According to LAK on r2SCAN geometries, an O atom (bonded to 1 Ga and 2 Zn; to 2 Ga and 2 Zn without the defect; 3.95 Å from the defect) at interstitial H (charge +1; as a hydroxyl; nearest metals Zn at 2.4 Å, Zn at 2.5 Å, Zn at 2.6 Å, Zn at 3.2 Å and Zn at 3.2 Å) in amorphous gallium zinc oxide with an atomic Ga:Zn ratio of 1:2 (remark: such values missed their lab check; a learned potential made the glass) has a NQCC C_Q for ¹⁷O of -2.93 MHz.
At the HSE06 ΔSCF level, an added F atom (bonded to 2 Al at 1.78 to 1.79 Å with an angle of 152°; 1.2 Å into the amorphous Al2O3 from the interface) at an O vacancy with added 2 F (charge 0; 0.9 Å into the amorphous Al2O3 from the interface) in a stack of amorphous-Al2O3/β-Ga2O3(-201) stack (remark: atoms' shifts narrowly missed their lab check; one small model of the interface; the glass has partly ordered) shows a core-level F 1s binding energy (from the valence band maximum of β-Ga2O3, calibrated to one measured line) of 683.03 eV.
According to r²SCAN, a vacancy–zirconium defect pair (V(O)–Zr(Si)) in alpha-quartz SiO2 (total magnetic moment 1 μB for q = +1 and 0 μB for q = 0) (remark: one charge is never the lowest (negative U); such values missed their lab check) has a spectral width of the emission at T = 0 K (e⁻ capture, initial q = +1) of 0.70 eV.
At the r2SCAN+rVV10 level, the band of the antisymmetric deformation of CH3 bonded to Si (mixed with the umbrella of CH3 bonded to N; 5 modes per cell) at the reacting site after the step SiMe3(NMe2) → SiMe3* + NMe2* on pristine (0001) face of beta-Si3N4 (1.5 nm² per periodic cell) (remark: such values missed their lab check in r2SCAN+rVV10; the product may have lower forms) shows an intensity-weighted band center in the harmonic approximation of 1413 1/cm and a harmonic wavenumber with deuterium substituted for hydrogen of 1019 1/cm.
At the LDA on r2SCAN+rVV10 geometries level, a short-circuited RuAl(110)/Hf0.5Zr0.5O2(001)/RuAl(110) capacitor with a ferroelectric Pca2_1 film (8 cation planes thick, ordered alloy, CsCl-type RuAl strained to fit the film, abrupt single-domain model, polarization counted from cubic fluorite, with 1/2 O added and 1/2 H added for each outermost cation at its top interface, polarized away from the top interface) (remark: the same calculation in HSE06 missed its lab check) shows an n-type Schottky barrier with polarisation pointing away from the interface of 1.33 eV, a Schottky barrier for electrons ΦBn (P toward the contact) of 1.41 eV, a hole barrier Φh at the interface with negative bound polarization charge of 2.67 eV and a hole Schottky barrier height with polarization pointing toward the interface of 2.58 eV.
At the r2SCAN+rVV10//rev-vdW-DF2 level, the reaction IrCp(CO)2* → Ir(CO)2* + (Cp)* on Ir(100) (remark: this method puts whole depositions too far uphill; an adsorbate's ring lies on the surface, and has nearly left its metal) shows a ΔrE for separately adsorbed species of -0.68 eV.
According to GGA-PBEsol, Mn_4 on clean Ta-terminated θ-TaN(0001) (adsorbed without reacting with the surface) (remark: the same calculation in r2SCAN+rVV10 missed its lab check) has a flat-lying to heaped or upright conversion energy of 1.45 eV.
According to r²SCAN, an O atom (bonded to 2 In and 2 Zn; 2.66 Å from the defect) at an O vacancy holding one H (charge -1; as H on metal; the missing O was bonded to 2 In and 2 Zn; nearest metals Zn at 1.8 Å, Zn at 1.9 Å, In at 2.4 Å, In at 3.1 Å and Zn at 3.5 Å) in amorphous multicomponent oxide with In, Ga and Zn cations in a mole ratio of 2:1:3 (remark: not checked against measurements; a learned potential made the glass; the structure isn't a minimum in HSE06; it may ionize in a larger cell; metals trap two of the electrons, and in HSE06 such forms are almost never as stable as charge +1; without the cell's charged background, about 0.2 eV higher per unit of positive charge; with the core hole its sign may differ) has an O 1s BE shift (initial state only) vs. mean O BE of the defect-free film of 0.40 eV and a ΔEB(O 1s, initial state) with respect to the same site in the defect-free cell of 0.33 eV.
According to r2SCAN+rVV10, a surface Hf atom (bonded to 4 O and 2 F, and to F of the adsorbate; 1.0 Å below the adsorbate-free surface's top heavy atom) beside reacted MoF6 (split into F5Mo (on Hf and O) and F (on Hf)) on HfO2(001) (monoclinic, fluorinated, bridging F: 7.6 nm⁻²) (surface coverage 0.95 nm⁻²) (remark: one of several forms of this termination; the surface is metastable, as it has a lower form; other products may be lower) has a shortest Hf–O bond length of 1.93 angstrom, a maximum bond distance r_max(Hf–O) of 2.26 angstrom, a shortest Hf–F bond length of 2.08 angstrom, a maximum bond distance r_max(Hf–F) of 2.17 angstrom and a Hf–F(ads) bond length of 2.18 angstrom.
According to r2SCAN+rVV10, N-doped Pca2₁ ZrO2 with N substituting on 3.12% of the anion sublattice and compensating O vacancies on 1.56% of O sites ((111) film, -2% biaxial strain, Zr32O61N2 supercell, uniform polarization reversal via the tetragonal phase) has a volume per cation site at the transition state of 33.50 Å³ and a theoretical E_gap (at the transition state) of 3.74 eV.
At the r2SCAN molecular dynamics level, the recoil ejection of O from the surface of initially clean Al(100) surface with O at a coverage of 0.8 × 10¹⁴ cm⁻² (outermost O atom with 3 O-Al bonds to the surface, 9.129 eV recoil along the outward surface normal, 1.27 nm² cell, 0 K, single trajectory) shows a backward pull on the O atom 61.21 fs into the trajectory of 0.39 eV/Å.
At the HSE06 on r2SCAN geometries level, Mg-doped InSb (F-43m, 9.0×10²⁰ cm⁻³, 6.25% of In sites substituted) (periodically repeated neutral impurity, at the pure host's r2SCAN+rVV10 lattice constants, SOC not included) (remark: this method missed its lab check) shows an energy upshift ΔE of the fundamental absorption edge of 0.713 eV, a free-hole optical mass m_opt of 0.408 mₑ and a ħω_p of 1.75 eV.
According to HSE, a magnesium–boron defect pair (Mg(B)–B(N)) in h-BN (at the measured lattice, charge +2, spin 1/2, about Cs symmetry, nucleus: N with 4 B at 1.53 to 1.62 Å, 1.62 Å from the atom with the most spin) has a smallest-magnitude principal value of the ¹⁴N hyperfine tensor of 8.22 MHz, a ¹⁴N HFC principal value Aii (second largest in magnitude) of 8.25 MHz, a ¹⁴N hyperfine A-tensor eigenvalue with the largest absolute value of 13.2 MHz and a core-polarization contribution to the ¹⁴N isotropic hyperfine coupling constant of -0.76 MHz.
At the r²SCAN level, a silver interstitial defect (Ag(i)) in rutile GeO2 [P42/mnm] (at the energy minimum of the migration path) (remark: not checked against measurements) shows an Ω_rel for q = +2 with EF at the valence-band maximum of 24.0 Å³ and a relaxation volume at charge +2, Fermi level at the bottom of the conduction band of 40.5 Å³.
At the r2SCAN ΔSCF on r2SCAN+rVV10 geometries level, a surface Cu atom (bonded to H and 7 Cu; level with the adsorbate-free surface's top heavy atom; one of 2 alike) beside the adsorbed product of the step H2 → H* + H* (H2 dissociates at a bond to H) on pristine Cu(110) (surface coverage 0.93 nm⁻²) (remark: the product may have lower forms) shows an EB(Cu 2p3/2) (EF = 0, calibrated to one experimental line) of 932.59 eV, a binding energy offset of the copper 2p3/2 photoemission peak from the substrate's own peak of -0.21 eV, a Cu 2p3/2 core-level shift excluding final-state screening, relative to the same line of the substrate of -0.27 eV and a Cu 2p3/2 XPS shift due to final-state effects, measured from the substrate's own peak of 0.06 eV.
At the CCSD(T)//ωB97X-D3(BJ) level, gaseous Sc(NH2)(OEt)2 (name: amidodiethoxoscandium) (remark: not checked against measurements) shows an IP_vert of 8.90 eV, an IE_ad of 8.23 eV, an electron affinity (adiabatic) of 0.26 eV and a vertical detachment energy of the anion of 0.46 eV.
According to r2SCAN+rVV10, the reaction In-O + H2 → In-H + H-O of one molecule with one In-O bond in amorphous In2O3 network (at one 2.24 Å bond picked as typical, with the attacked In bonded to 6 O, and the leaving O to 4 In at angles of 97°, 99° and 111° to the bond, with the molecule beside it, before it reacts) (remark: a learned potential made the glass) has a net Bader charge of the indium atom under attack of 1.94 e, a Bader charge on the leaving O atom of -1.31 e, a Bader effective charge of the attacking H atom from the molecule of 0.03 e and a transferred-H Bader charge of -0.06 e.
According to r²SCAN, a sulfur–indium defect pair (S(Ge)–In(Ge)) in Ge (at the measured lattice, charge +1, atom: Ge with 3 Ge at 2.45 to 2.47 Å and 1 S at 2.47 Å, 2.5 Å from the defect) has a QTAIM atomic charge of Ge in the ground state of 0.23 e and a Ge Bader charge variation ΔQ with respect to the perfect lattice of 0.23 e.
According to transition-state theory on HSE06-D3(BJ) on r2SCAN+rVV10 geometries, one He atom on free-standing graphene with a divacancy whose 4 rim atoms each carry one H (remark: not checked against measurements; rough, by a factor of ten or more; no tunnelling) has a base-10 logarithm of the membrane-crossing rate per opening in s⁻¹ from the gas phase at 1 bar and 25 °C of -27.7 and a base-10 logarithm of the membrane-crossing rate per opening in s⁻¹ from the gas phase at 1 bar and 400 °C of -8.6.
At the HSE level, interstitial Ag in α-Al2O3 [R-3c] (charge +2, spin 1/2, about Ci symmetry, nucleus: O with 4 Al at 1.85 to 1.98 Å, 4.63 Å from the atom with the most spin, mean of 2 alike) shows a ¹⁷O A_iso of -2.13 MHz, an electron–nuclear dipolar coupling constant T for ¹⁷O (A∥ = A_iso + 2T) of -1.10 MHz, a ¹⁷O quadrupole coupling constant of 2.39 MHz, an EFG asymmetry parameter η of 0.57, a local spin population from Voronoi analysis of 0.006 electrons and a p-orbital spin population in the atom's PAW sphere of 0.005 electrons.
At the LAK on r2SCAN geometries level, a Zn atom (with a share of the trapped electrons; neighbours O at 1.98, 2.06 and 2.15 Å; nearest metal Zn at 2.44 Å; 1.75 Å from the defect) at an O vacancy with one H 3.7 Å away (charge -1; as H on metal; the missing O was bonded to 4 Zn; the metals nearest to the vacant site are Zn at 1.3 Å, Zn at 1.7 Å, Zn at 1.7 Å, Zn at 2.8 Å and In at 3.3 Å) in amorphous In-Zn oxide (In:Zn = 1:3) (remark: such values missed their lab check; a learned potential made the glass; it may ionize in a larger cell; metals trap two of the electrons, and in HSE06 such forms are almost never as stable as charge +1; includes a lasting rearrangement of the glass) shows a C_Q (e²qQ/h) of ⁶⁷Zn of -22.9 MHz and an EFG asymmetry parameter η of 0.38.
At the ωB97M-V/SMD//B3LYP-D4 level, the aqueous oxidation of the Si-H bond of Si-H on the dimer of a nine-atom cage cut from Si(100) and capped with H (a cluster model of silicon) by H2O2 with NH3 (multi-step oxidation pathway, 3 extra explicit waters, 1 mol L⁻¹ pre-associated etchant) (remark: this method missed its lab check; the change with temperature is unreliable; probably too high, as this functional overestimates saddles with a long O-O bond) shows a maximum Gibbs energy rise from the reactants or any minimum to a later transition state at 80 °C of 127.9 kJ/mol and a log10 of the Eyring rate constant per bond (s⁻¹) at 80 °C and 1 M preassociated etchant of -6.0.
At the GGA-PBEsol level, Co65Mo35 with an amorphous structure (melt-quenched, aligned starting moments) (remark: a learned potential made the glass) shows a minimum Mo–Mo pair distance r_min of 2.45 angstrom, a minimum Mo–Co nearest-neighbour separation of 2.24 angstrom and a minimum Co–Co pair distance r_min of 2.18 angstrom.
According to rev-vdW-DF2, an ordered monolayer of the thiol C11H25NS (R-SH → RS* + ½ H2, R = 11-aminoundecyl) on pristine NiAl(110) (Γ = 3.46 molecules nm⁻², 2/cell) has a n(gauche) for the tail bonds of 0 per cell, an average number of molecule–surface bonds of 2 per molecule, an avg. bond length, adsorbate S to substrate Ni of 2.29 angstrom and an avg. bond length, adsorbate S to substrate Al of 2.37 angstrom.
According to r²SCAN, a fluorine–fluorine defect pair (F(i)–F(i)) in monoclinic InGaZnO4 [P2/m] (ordered cations, spin moment of 1 μB in the -1 charge state and 0 μB in the -2 charge state, with the -2 state in a metastable geometry) (remark: one charge is never the lowest (negative U); from an extrapolated curve; such barriers missed their lab check, and real ones can be far lower) has a classical activation energy for hole capture at charge -2, from the CC diagram of 0.08 eV.
At the HISS level, a defect pair of a carbon vacancy and a vanadium-on-silicon substitution in 4H-SiC (on the hexagonal C and hexagonal Si sites, net moment 1 μB at charge 0 and 0 μB at charge -1) (remark: the spin is unsure; such values missed their lab check) shows a vertical PL energy, conduction band electron captured by the defect at q = 0 of 0.99 eV, a vertical optical ionization energy, electron to the conduction band, initial charge state -1 of 2.16 eV, a vertical transition energy for radiative hole capture, initial charge state -1 of 1.53 eV and an E_abs for hole photoemission to the valence band from q = 0 (vertical) of 2.70 eV.
According to r2SCAN+rVV10, the reaction Zn (adatom) + Al (top layer) → Zn (top layer) + Al (adatom) (incorporation of an adatom) on adsorbate-free AlAs(110) (A_cell = 1.36 nm²) has a change in the cell's outward dipole (with Zn in the top layer, and the Al atom that it displaced as an adatom nearby, from the slab with Zn as an adatom) of 0.00 e Å.
According to transition-state theory on r2SCAN+rVV10, a single Pd adatom on the uncovered anatase TiO2(101) surface (remark: this method missed its lab check on barriers) has an adatom hop rate per path along the easy diffusion direction at 25 °C of 1.4e+07 s⁻¹, an adatom hop rate per path along the easy diffusion direction at 100 °C of 2e+08 s⁻¹, an adatom hop rate per path along the easy diffusion direction at 250 °C of 4.2e+09 s⁻¹ and an adatom hop rate per path along the easy diffusion direction at 400 °C of 2.3e+10 s⁻¹.
According to ωB97M-V//ωB97X-D3(BJ), gaseous CoCp(CO)(py) (name: carbonyl(cyclopentadienyl)(pyridine)cobalt) (remark: a ground state's spin is unsure) has an energy change of the cation on relaxation from the neutral geometry of -0.63 eV.
According to ωB97X-V, an intermediate formed when WOF4 undergoes gas-phase ligand exchange with Al(C2H5)3 to yield WO(C2H5)F3 and Al(C2H5)2F (spin singlet, original and newly formed bonds coexisting) has a Hirshfeld charge of the first reactant fragment of 0.02 e.
At the rev-vdW-DF2 level, a parallel bilayer of boron phosphide midway between Ab Bc and Ab Ca stacking (stacking sequence read from the bottom up, capital letters denote anions) (remark: not checked against measurements) shows an energy relative to Ab Bc stacking of 10.54 meV per unit cell and a distance from the top atomic plane of the lower layer to the bottom atomic plane of the upper layer of 3.703 angstrom.
At the r²SCAN level, a C dangling bond (backed by three C, a C on a Si site of the top layer) with added SH near the interface of SiO2 on the polar faces of 4H-SiC (model 4) (depth 1.1 Å in the 4H-SiC, SiO2 on Si-face (0001), interface 1) (remark: one site in one model; shallow levels aren't counted; a lower structure may be missing; its depth differs with its charge) shows an energetically favoured defect charge q throughout the energy gap of 4H-SiC of 0.00 e.